With DFT-HSE06, we obtain for Sc4IrZn3 (P4/mmm, No. 123) a single-crystal elastic constant C33 of 142.0 GPa, a single-crystal elastic constant C44 of 78.03 GPa, a Hill-averaged Poisson ratio of 0.253, a polycrystalline P-wave velocity of 5.166 km s⁻¹, a transverse sound velocity vt of the polycrystalline aggregate of 2.972 km s⁻¹ and a Debye temperature ΘD from the average sound velocity of 374.1 K.
With DFT-PBEsol, we obtain for NaGaSi (P6_3/mmc, No. 194) a single-crystal elastic constant C33 of 34.16 GPa, a single-crystal elastic constant C44 of 11.81 GPa, a Hill-averaged Poisson ratio of 0.216, a polycrystalline P-wave velocity of 4.961 km s⁻¹, a transverse sound velocity vt of the polycrystalline aggregate of 2.986 km s⁻¹ and a Debye temperature ΘD from the average sound velocity of 349.3 K.